DFT results

We ran HSE on ZnBeS<sub>2</sub> [Pmn2<sub>1</sub>, #31] (remark: or more) and found that its largest eigenvalue of the HSE06 hole effective mass tensor is 50 m0.
We ran HSE on BaMgSbCl [R-3m, #166] (remark: or more) and found that its largest eigenvalue of the HSE06 hole effective mass tensor is 50 m0.